First-principles data

[r²SCAN] tetragonal Bi1 Li2 Mg1 (space group P4/mmm) (remark: doubtful: the cell and its end members may not have kept one structure): enthalpy of mixing ΔH_mix from the P4/mmm end members LiBi and LiMg = -162.0 meV/atom